{"formula": "AlI3 on Al3Ti(110) with Al termination and an F precoverage of 15.0 per nm²", "case": "slab cell with a surface area of 1.4 nm²", "xc": "rev-vdW-DF2", "remark": "this method missed its lab check on clean surfaces; the surface itself rearranges; it may split as it lands; the layer has a lower arrangement that the search missed; may include a further rebuilding of the surface", "adsorption energy E_ads (negative = bound) [eV]": -1.14}
{"formula": "beta-Ga2O3", "sg": "C2/m", "case": "Li on Ga's site next to Si on Ga's site, charge -1, at a 4-fold site of Ga and a 6-fold site of Ga, C1 symmetry, local vibrational mode: the 2nd highest of 4, mainly a stretch of O-Si", "xc": "DFT (r2SCAN)", "remark": "its lab check passed, but had no case like this", "harmonic vibrational wavenumber [1/cm]": 872, "harmonic frequency with the defect's ²⁸Si replaced by ³⁰Si [1/cm]": 862, "ω_harm (¹⁶O→¹⁸O, one O at 1.66 Å from defect Si) [1/cm]": 856}
{"formula": "OH-terminated m-ZrO2(-111) (4.5 bridging OH nm⁻²)", "case": "O atom (in C9H17N2O3Zr; bonded to 2 O) of the adsorbed product of the step O-Zr(C5H5)(NMe2)2* + O3 → O-Zr(C5H5)(NMe2)(NMeCH2-OOOH)* (earlier: ZrCp(NMe2)3 binds at O-H and loses NMe2 as HNMe2), adsorbate coverage of 0.75 per nm²", "xc": "HSE06 ΔSCF on r2SCAN+rVV10 geometries", "remark": "its lab check passed, but had no case like this; the product may have lower forms; less sure, as electrons probably drifted into a level that the hole pulls down", "O 1s core ionization energy (relative to the vacuum level of the surface with no adsorbate, calibrated using one experimental peak) [eV]": 539.63, "ΔEB(O 1s) relative to the substrate line [eV]": 5.00}
{"formula": "rutile-structured TiO2 with Ti-site co-substitution of 1 Zn and 1 W per 16-f.u. supercell", "case": "lowest-energy supercell configuration found, free of stress, orthorhombic Fmm2, axes of the undistorted rutile cell, a ≤ b", "xc": "r2SCAN+rVV10", "remark": "not checked against measurements", "lattice parameter a [angstrom]": 4.598, "b lattice parameter [angstrom]": 4.598, "lattice parameter c [angstrom]": 2.959, "cell volume divided by the number of formula units [Å^3]": 31.28, "maximum deviation from 90° of the angles between lattice vectors [°]": 0.3}
{"formula": "amorphous In-Ga-Zn oxide (In:Ga:Zn = 1:2:1)", "case": "Zn atom (bonded to 4 O; 3.12 Å from the defect) at an O vacancy with one H 3.9 Å away (charge -1; as H on metal; the missing O was bonded to 1 In and 2 Ga; the metals nearest to the vacant site are In at 1.4 Å, Ga at 1.7 Å, Zn at 2.2 Å, Ga at 2.8 Å and Zn at 3.6 Å)", "xc": "DFT (r2SCAN)", "remark": "not checked against measurements; a learned potential made the glass; metals trap two of the electrons, and in HSE06 such forms are almost never as stable as charge +1; without the cell's charged background, about 0.2 eV higher per unit of positive charge; with the core hole its sign may differ", "Zn 1s binding energy shift without final-state effects, relative to the Zn average in the defect-free film [eV]": -0.16, "Zn 1s binding energy shift without final-state effects, relative to the same atom in the absence of the defect [eV]": 0.30}
{"formula": "diamond cubic Si", "sg": "Fd-3m", "case": "Pt on Si's site next to interstitial C, net spin 0 μB at charge 0 and 1 μB at charge -1, in a metastable form at charge -1", "xc": "DD-r2SCAN", "remark": "the same atoms are lower as another defect; the spin is unsure; from an extrapolated curve; such barriers missed their lab check, and real ones can be far lower", "ΔEb for electron capture, q = 0 (classical, from potential energy curves along the configuration coordinate) [eV]": 0.61}
{"formula": "copper", "sg": "Fm-3m, cubic", "case": "adsorbed atomic Br on the (111) surface, hcp-hollow Br, 3-fold coordinated by terrace Cu in the middle of a terrace 12.4 Å across, non-reconstructed (557) slab with close-packed A-type edges (square microfacets), 7.6 Å of step per Br atom", "xc": "DFT (PBEsol)", "height h above the ideal (unrelaxed) terrace [angstrom]": 1.99, "nearest Br–Cu separation [angstrom]": 2.48}
{"formula": "cubic diamond (carbon)", "case": "complex of O on a lattice site and O on a lattice site, charge -1, Cs but nearly C2h symmetry, atom: the defect's O with the shorter distance to its nearest C, with 2 C as neighbours", "xc": "RPBE at r2SCAN's lattice", "Einstein frequency along the stiffest axis (all other atoms fixed) [1/cm]": 903}
{"formula": "elementary step CH2CC* + * → CH2* + C2* on Al-terminated Ni2Al3(10-11)", "xc": "optB88-vdW//rev-vdW-DF2", "remark": "the same calculation in rev-vdW-DF2 missed its lab check", "energy barrier for the surface reaction from the adsorbed initial state [eV]": 1.22}
{"formula": "Q³ α-cristobalite SiO2(101) surface (4.9 SiOH nm⁻²)", "case": "band of the Hf-Cl stretch of Cl bonded to Hf (2 modes per cell) at the reacting site after the step O-HfCl3* + MeNH2 → O-HfCl2(NHMe)* + HCl (earlier: HfCl4 binds at O-H and loses Cl as HCl), 1.6 nm² per periodic cell", "xc": "DFT (PBEsol)", "remark": "another conformer than in r2SCAN+rVV10; the product may have lower forms", "avg. bond length (stretching bonds) [angstrom]": 2.359}
{"formula": "amorphous ternary oxide containing gallium and zinc in a mole ratio of 5 to 1", "case": "Ga atom (bonded to 5 O; 3.46 Å from the defect) at an O vacancy holding one H (charge -1; as H on metal; the missing O was bonded to 3 Ga; nearest metals Ga at 1.8 Å, Ga at 1.8 Å, Ga at 2.5 Å, Ga at 3.4 Å and Ga at 3.7 Å)", "xc": "DFT (r2SCAN)", "remark": "such values missed their lab check; a learned potential made the glass; metals trap two of the electrons", "⁷¹Ga quadrupolar coupling constant C_Q [MHz]": -12.1, "quadrupolar asymmetry": 0.65}
{"formula": "cubic boron arsenide", "sg": "F-43m, cubic", "case": "Cd-on-B substitution", "xc": "DFT (r2SCAN)", "number of unpaired spins in charge state 0": 1, "number of unpaired spins in charge state -1": 0.0, "m_loc(Cd), q = 0, PAW-sphere projection [Bohr magnetons]": 0.07}
{"formula": "bare Al(111)", "case": "band of the Mo-Cl stretch of Cl bonded to Mo (mixed with the Al-Cl stretch of Cl bonded to Al and Mo; one mode per cell) at the reacting site after the step MoO2Cl2 → MoO2Cl* + Cl*, 1.1 nm² cell", "xc": "r2SCAN+rVV10", "remark": "such values missed their lab check in r2SCAN+rVV10; the product may have lower forms", "ω_harm [1/cm]": 382}
{"formula": "ditantalum silicide", "sg": "I4/mcm, tetragonal", "case": "free-standing 0.85 nm diameter [001] nanowire, 18 atoms per unit cell, composition Ta12Si6", "xc": "RPBE on rescaled r2SCAN geometries", "remark": "functionals differ widely on its moments", "maximum magnetic moment per atomic site [Bohr magnetons]": 0.17, "min. on-site moment μ_min (negative if antiparallel to μ_max) [Bohr magnetons]": -0.02, "sum of local magnetic moments per 18-atom cell [Bohr magnetons]": 0.50}
{"formula": "Be-doped GaP (F-43m, 3.9×10²⁰ cm⁻³, 1.56% of Ga sites substituted)", "case": "neutral dopants arranged periodically, fixed undoped r2SCAN cell, without spin-orbit interaction", "xc": "DFT (r2SCAN)", "remark": "not checked against measurements", "L-valley energy relative to the conduction band minimum in the undoped host [eV]": 0.184, "L-valley energy shift with respect to the CB edge due to doping [eV]": -0.003, "Ec(Γ) − E_CBM in the undoped host [eV]": 0.486, "doping-induced shift of the Γ valley relative to the conduction band edge [eV]": -0.001}
{"formula": "alpha-beryllium oxide", "case": "Cd-on-Be substitution", "xc": "hybrid DFT (HSE06)", "shortest Cd–O separation, defect charge +1 [angstrom]": 2.00, "cadmium displacement from the lattice site in the +1 charge state [angstrom]": 0.08, "shortest Cd–O separation, defect charge 0 [angstrom]": 2.03, "cadmium displacement from the lattice site in the 0 charge state [angstrom]": 0.01, "shortest Cd–O separation, defect charge -1 [angstrom]": 2.10, "cadmium displacement from the lattice site in the -1 charge state [angstrom]": 0.07}